Simulation summary

formula, symmetry, system, functional, remark, result, experiment
NiAs-type molybdenum mononitride, "P63/mmc, no. 194", at 10 GPa, GGA-PBE, -, lattice constant a 2.830 Å; lattice constant c 5.656 Å; density 9.308 g/cm³; mean distance to the nearest neighbour 2.161 Å; shortest distance from Mo to another atom 2.161 Å, MoN (hexagonal) at ambient pressure: density = 9.2 g/cm³ (298 K)
BaPd2Bi2, "P4/mmm, no. 123", -, LDA, doubtful: it includes the strain energy of another functional's geometry, formation energy -0.50 eV per atom, -
lithium tetrachlorogallate, "C2/m, no. 12", -, PBE+D3(BJ), -, formation energy -1.44 eV per atom, -
ordered Ga0.5Al0.5As0.5Sb0.5, "R3m, no. 160", -, PET-MAD-S 1.6+D3(BJ) (machine-learned potential), -, elastic constant C44 30.06 GPa, -